According to r2SCAN meta-GGA, the (13-1) surface of Ag2 Cr2 Ge1 S6 in C2/m, No. 12 (3 S termination above Ag2Cr2Ge) has an average surface stress (fxx + fyy)/2 (positive in tension) of 0.5 N/m.
According to r2SCAN meta-GGA, the (110) surface of Rb2HgO2 in I4/mmm (ending in Rb2HgO2 over Rb2HgO2, from the bulk band edges) has a CBM depth below vacuum of 1.57 eV.
At the HSE06 hybrid DFT level, a Nb self-interstitial in wolframite indium niobate shows a transition level ε(5+/4+) measured from the VBM of 2.67 eV, a transition level ε(5+/4+) measured down from the CBM of 2.21 eV, a transition level ε(4+/3+) measured from the VBM of 2.99 eV, a transition level ε(4+/3+) measured down from the CBM of 1.89 eV, a transition level ε(3+/2+) measured from the VBM of 2.99 eV and a transition level ε(3+/2+) measured down from the CBM of 1.89 eV.
At the r2SCAN meta-GGA level, the (11-20) surface of Ca1 O6 Rh1 Sr3 in R-3c, No. 167 (2 Sr termination above 2 O) shows a surface energy of 0.97 J/m².
According to r2SCAN meta-GGA, a configurationally random alloy of Cr0.75Zr0.25N in Fm-3m, No. 225 has an average nearest-neighbor distance d(Cr–N) of 2.13 Å and an average nearest-neighbor distance d(Zr–N) of 2.20 Å.
According to r2SCAN meta-GGA, a configurationally random alloy of MnIr0.75Ga0.25 in P4/mmm, No. 123 has a volume of 13.8 Å3/atom.
At the r2SCAN meta-GGA level, the (0001) surface of Ba6PdCu in P-31c (ending in half a plane of Cu over 3 Ba) shows a WF of 2.63 eV.
According to r2SCAN with HSE06 band edges, a vacancy on the Si sublattice in Mg3 N4 Si1 Sr1 in I4_1/a, No. 88 has a transition level ε(−/2−) measured from the VBM of 1.87 eV, a transition level ε(−/2−) measured down from the CBM of 1.90 eV, a transition level ε(3−/4−) measured from the VBM of 2.55 eV and a transition level ε(3−/4−) measured down from the CBM of 1.21 eV.